crystal  space group  theory  result  experiment
CoO  P42/mnm  r2SCAN+U  calculated density 4.97 g/cm³; formation energy with respect to competing phases 37 meV/atom  CoO (NaCl structure, Fm-3m): density 6.438 g/cm³
nickel palladium germanide (NiPdGe<sub>2</sub>)  Pmn2<sub>1</sub>, #31  r2SCAN  calculated density 8.71 g/cm³; formation energy with respect to competing phases 45 meV/atom; E<sub>coh</sub> 4.42 eV per atom; N(E<sub>F</sub>) 0.28 per eV per atom  -